First-principles data

compound; case; method; remark; result
perovskite SrTiO3 with 1 Al for Ti and 1 interstitial H in 4 formula units; lowest arrangement found, stress-free, space group P1, pseudocubic axes a ≤ b ≤ c; r²SCAN+rVV10; "this method missed its lab check; the cell is polar, so this may be a frozen ferroelectric's response; omits the quantum motion that keeps real SrTiO3 non-polar"; "wavenumber of the soft transverse optical phonon polarised along a 162 cm^-1; soft-mode wavenumber along b 56 cm^-1; soft-mode wavenumber along c 130 cm^-1; proportion of the ionic dielectric response along a arising from the soft phonon 0.23; b-axis soft-mode contribution normalized to the b-axis ionic dielectric constant 0.94; relative weight of the soft mode in the phonon part of the permittivity (E ∥ c) 0.53"
amorphous InGaZnO4 (cooled at 270 K/ps); "Zn atom (bonded to 4 O; 2.91 Å from the defect) at interstitial H (charge +1; as a hydroxyl; nearest metals Ga at 2.4 Å, In at 2.6 Å, In at 2.8 Å, Zn at 2.9 Å and Ga at 3.1 Å)"; r2SCAN; "such values missed their lab check; a learned potential made the glass"; "nuclear quadrupole coupling constant C_Q of ⁶⁷Zn 24.8 MHz; asymmetry parameter η of the electric field gradient tensor 0.48"